Computed values

We ran r2SCAN-D4//ωB97X-D3(BJ) on the gas-phase ligand exchange Ir(acac)(cod) + SiH2Cl2 → Ir(cod)Cl + SiH2ClOC(CH3)(CHC(CH3)(O)) (acac: acetylacetonate, cod: 1,5-cyclooctadiene) (remark: not checked against measurements; the saddle lies below the separated products) and found that its H(TS) − H(separated reactants) at 298 K on the singlet (S = 0) surface is 62.8 kJ mol⁻¹.
When the gas-phase reaction Al(CH3CH(CH2)CH3)2Cp → AlH(CH3CH(CH2)CH3)Cp + CH3C(CH2)CH3 is calculated with PBE0-D3(BJ) (remark: the same calculation in ωB97M-V missed its lab check on main-group barriers), the enthalpy of activation at 298 K for a single step is 128.1 kJ mol⁻¹ and the ΔS‡(298 K, 1 bar), single step is -6 J/(mol K).
When the gas-phase reaction GeMe3(NHMe) → GeHMe3 + HN=CH2 is calculated with ωB97M-V//PBE0-D3(BJ) (remark: not checked against measurements), the ΔH‡ (298 K), one step is 315.1 kJ mol⁻¹, the one-step Gibbs energy of the transition state relative to the reactants at 298 K and 1 bar is 320 kJ mol⁻¹, the one-step Gibbs energy of the transition state relative to the reactants at 500 K and 1 bar is 323 kJ mol⁻¹ and the one-step Gibbs energy of the transition state relative to the reactants at 700 K and 1 bar is 325 kJ mol⁻¹.
When the gas-phase reaction Ba(NMe2)2 → BaH(NMe2) + MeN=CH2 is calculated with PBE0-D3(BJ) (remark: not checked against measurements; the saddle lies below the separated products), the ΔH‡ (298 K), one step is 115.1 kJ mol⁻¹ and the one-step activation entropy at 298 K and 1 bar is 7 J/(mol K).
When the gas-phase reaction WCl6 + H2 → WHCl5 + HCl is calculated with r2SCAN-D4//PBE0-D3(BJ) (remark: not checked against measurements), the enthalpy of activation at 298 K (one step, relative to separated reactants) is 134.4 kJ mol⁻¹.
When the gas-phase reaction SiEt(NMe2)3 → SiH(NMe2)3 + C2H4 is calculated with ωB97M-V//PBE0-D3(BJ) (remark: not checked against measurements), the ΔH‡ (298 K), one step is 361.8 kJ mol⁻¹, the one-step Gibbs energy of the transition state relative to the reactants at 298 K and 1 bar is 370 kJ mol⁻¹, the one-step Gibbs energy of the transition state relative to the reactants at 500 K and 1 bar is 376 kJ mol⁻¹ and the one-step Gibbs energy of the transition state relative to the reactants at 700 K and 1 bar is 381 kJ mol⁻¹.
When the gas-phase reaction La(OMe)3 + H2O → La(OH)(OMe)2 + MeOH is calculated with r2SCAN-D4//PBE0-D3(BJ) (remark: not checked against measurements; the saddle lies below the separated products; the reactants first form a complex; the barrier from the reactants' complex may be much higher), the enthalpy of activation at 298 K (one step, relative to separated reactants) is -65.5 kJ mol⁻¹.
We ran PW6B95-D3(BJ)//ωB97X-D3(BJ) on the gas-phase ligand exchange Si(CH3)3(N(CH3)2) + Al(CH3)3 → Si(CH3)4 + Al(N(CH3)2)(CH3)2 (remark: not checked against measurements) and found that its H(TS) − H(separated reactants) at 298 K on the singlet (S = 0) surface is 51.0 kJ mol⁻¹.